{"formula": "Mg2VO4", "sg": "C2/m", "xc": "rMS-RPBEl", "largest spin moment on one atom [μB]": 1.011}
{"formula": "Y2AuZnSi2", "sg": "P-6m2", "xc": "PBEsol", "energy of formation [eV per atom]": -0.8}
{"formula": "trigonal Al2NP", "sg": "P3m1", "xc": "BLYP", "energy of formation [eV per atom]": -1.0}
{"formula": "tetragonal PdNiPt4Fe6", "sg": "I4/mmm", "xc": "optPBE-vdW", "volume [Å³ per atom]": 14}
{"formula": "tetragonal Al3CuRu2", "sg": "P4/mmm", "xc": "HSE06", "volume [Å³ per atom]": 13}
{"formula": "tetragonal Ga4NSb2As", "sg": "I-42m", "xc": "PET-OMat-S (machine-learned potential)", "highest zone-centre vibration of the computed cell [cm⁻¹]": 469.6}
{"formula": "orthorhombic GaBPSb", "sg": "I2_12_12_1", "xc": "HLE17", "hole mass (harmonic mean over directions) [m_e]": 0.197}
{"formula": "tetragonal InLuN2", "sg": "I4_1/amd", "xc": "r2SCAN", "shear modulus (Hill average) [GPa]": 113.9, "Young's modulus (Hill average) [GPa]": 282.8, "elastic constant C11 [GPa]": 306.9, "elastic constant C12 [GPa]": 98.11, "elastic constant C13 [GPa]": 128.9}